First-principles data

Formula  System  Functional  Remark  ¹⁷O C_Q [MHz]
amorphous InGaZnO4 generated with a cooling rate of 270 K/ps  O atom (bonded to 1 In, 1 Ga and 1 Zn at 1.87 to 2.11 Å), quenched structure 5, no defects  r2SCAN with semicore states  such values missed their lab check; a learned potential made the glass  6.32